Calculated properties

SnCdSiO5 (C2/c, no. 15) was studied in HISS, where its calculated widest gap near the Fermi level equals 5.389 eV and its calculated gap between filled and empty levels equals 5.389 eV. PbZr2Ba3O9 (P-3m1, no. 164) was studied in HLE16, where its calculated widest gap near the Fermi level equals 2.510 eV and its calculated gap between filled and empty levels equals 2.510 eV.